When a (001)-oriented surface of scheelite-type KTcO4 (space group I4_1/a) is calculated with r2SCAN meta-GGA, the ionisation energy is 7.92 eV.
When KTaO(P2O7) (space group P2_1/c) is calculated with r2SCAN meta-GGA, the total (electronic + ionic) dielectric constant is 7.8.
We ran r2SCAN meta-GGA on Nb3Mo3Al2 (space group R32) and found that its second-largest principal plasma energy ħω_p as a fraction of the largest is 0.97, its solar absorption efficiency of a flat surface is 38 %, its visible light transmittance of a film 200 nm thick is 0.00 %, its quasi-static Q_LSPR (−ε1/ε2) at 555 nm is 0.00, its reflectance at 555 nm is 55 % and its difference in reflectivity between polarization directions at a wavelength of 555 nm is 1 points.
We ran r2SCAN meta-GGA on Mg2Zn3SeS4 (space group I-4m2) and found that its lattice thermal conductivity along the most conductive direction at 300 K (BTE, r2SCAN) is 15.81 W/(m K).
When Sr2AlTaO6 (space group P4/mmm) is calculated with r2SCAN0, the calculated electronic band gap is 3.57 eV.
We ran Boltzmann equation in r2SCAN+rVV10, with Ga's mass set to 114.8 on Ga2PbTe (space group I-42d) (temperature: 300, mass of: Ga, mass: 114.8) (remark: without scattering by electrons; metallic, and in good metals electrons carry most of the heat; the lattice part leaves out scattering by electrons, so may be too high) and found that its average lattice thermal conductivity at 300 K (BTE, r2SCAN) with the atomic mass of one element changed is 3.56 W/(m K), its maximum directional κL at 300 K from the r2SCAN phonon Boltzmann transport equation with one element's mass modified is 3.75 W/(m K), its r2SCAN BTE phonon thermal conductivity κph in the direction of poorest heat conduction at 300 K, with one element assigned a different mass is 3.19 W/(m K), its κ_lat anisotropy ratio (max/min) at 300 K from the r2SCAN phonon BTE with mass substitution on a single element is 1.18, its κ_lat (avg., isotopically pure, 300 K, r2SCAN-BTE, mass of one element modified) is 3.58 W/(m K) and its a-axis lattice thermal conductivity κ_lat at 300 K with mass substitution on one element (r2SCAN, phonon BTE) is 3.75 W/(m K).
When Cu2FeGeSe4 (space group I-42m) is calculated with r2SCAN meta-GGA, the formation energy from the elements is -0.33 eV/atom.
When La2Te (space group Pnma) (wavelength: 633, thickness: 10) is calculated with DFT (PBEsol), the lowest plasma energy Ep over electric-field directions is 0.98 eV, the second-largest principal plasma energy ħω_p as a fraction of the largest is 0.74, the reflectance at 633 nm is 60 %, the quasi-static Q_LSPR (−ε1/ε2) at 633 nm is 0.75, the lightness L* is 73 and the CIELAB red–green component is 10.
When a (10-12)-oriented surface of Ti4AlC3 (space group P6_3/mmc) is calculated with r2SCAN meta-GGA, the vacuum work function is 3.50 eV.
We ran r2SCANh on Zn2ScSbO6 (space group R3) and found that its atomic volume is 11.0 Å3/atom.
When Sc3InSe6 (space group R3) is calculated with r2SCAN0, the calculated electronic band gap is 2.63 eV.
We ran Meep, on r2SCAN+U with the gap of HSE06 on Fe7Ti5O18 (space group P1) and found that its wire-grid PER at 248 nm is 19.8 dB and its 248 nm transmittance as a wire-grid polarizer is 54 %.
We ran HSE06 with spin-orbit coupling where it matters, averaged at 300 K, over all directions on Zn2As2O7 (space group C2/m) and found that its average hole effective mass (HSE06) is 1.59 m_0.
When a (31-1)-oriented surface of Mn5O8 (space group C2/m) is calculated with r2SCAN meta-GGA, the surface formation energy is 0.96 J/m^2.
We ran r2SCAN+rVV10 on Cu2CdSiTe2Se2 (space group Fmm2) and found that its incompressibility is 62 GPa.
We ran r2SCAN meta-GGA on Hg2GeSiP4 (space group I-4) and found that its e-ph coupling parameter for 0.05 doped holes per atom using the r²SCAN functional is 0.344, its ω_log (r2SCAN, 0.05 holes/atom) is 15.4 meV, its Tc (anisotropic, r2SCAN, 0.05 holes/atom) is 0.3 K and its superconducting critical temperature Tc at a hole concentration of 0.05 per atom in r2SCAN is 0.2 K.
When Sm2MgCu2 (space group P4/mbm) is calculated with isotropic Eliashberg theory in r2SCAN, the isotropic Eliashberg Tc (r2SCAN, SOC-corrected where applicable) is 1.6 K.
We ran DFT (PBEsol) on enargite-type Cu3PS4 and found that its maximum longitudinal piezoelectric constant e33 is 0.20 C/m2, its piezoelectric charge coefficient d33 along the direction of its maximum is 1.6 pC/N, its maximum longitudinal piezoelectric voltage coefficient is 15.1 mV m/N, its maximum shear-mode piezoelectric charge coefficient is 2.0 pC/N, its hydrostatic piezoelectric strain constant is 0.1 pC/N and its max. k_t² is 0.2 %.
In experiments on TiNi (Pm-3m), the Young's modulus is 83 GPa (austenite, approximate). In experiments on TiNi (phase not stated), the shear modulus is 27 GPa (parent (austenite) phase). We ran r2SCAN meta-GGA on B2 TiNi and found that its shear elastic modulus is 35 GPa and its Young's modulus (Y) is 97 GPa.
We ran HSE06 hybrid DFT on Ba3SiO5 (space group I4/mcm) and found that its calculated electronic band gap is 5.04 eV.
We ran r2SCAN meta-GGA on Ta2Cr2C3 (space group R-3m) and found that its ρ_calc is 10.63 g/cm^3, its energy relative to the most stable decomposition products is 29 meV atom⁻¹, its E_coh is 6.90 eV/atom and its DOS at EF is 0.24 per eV per atom.
We ran r2SCAN+rVV10 on CaBi3O6 (space group R-3) and found that its width of the transparency window above the lowest plasmon is 0.12 eV, its width of the photon-energy interval showing hyperbolic behaviour is 1.19 eV, its chroma C* is 4, its lightness L* is 48, its CIELAB red–green component is -2 and its CIE 1976 colour parameter b* is 3.
Experiment gives GaP (F-43m) a band gap of 2.24 eV (sphalerite, 298 K). When GaP is calculated with HSEsol, the calculated electronic band gap is 2.14 eV.
We ran r2SCAN meta-GGA on a (010)-oriented surface of Ba3SrMg2Si4O14 (space group Cm) and found that its surface formation energy is 1.37 J/m^2.